crystal  symmetry  system  method  remark  surface energy per unit area [J/m^2]
BaRhPdInSn  P4/nmm  (001) surface  r2SCAN  -  0.9
Cr2WO6  P-31m  (10-10) surface  r2SCAN  -  1.7
V32N3(201) surface  P2/m, no. 10  -  r2SCAN  -  2.9
Mn6Ni16Si7 G-phase(100) surface  -  -  r2SCAN  -  2.3
NaSr15Ir8Ta8O48  P1  (111) surface  r2SCAN  -  1.4
Zr2N2Te(01-12) surface  P-3m1, no. 164  -  r²SCAN+rVV10  -  1.1
Al5Si18C20PN4  Pm  (101) surface  r2SCAN  may be polar  3.3
AgHg2GaSe4(001) surface  I-4, no. 82  -  r2SCAN  -  0.4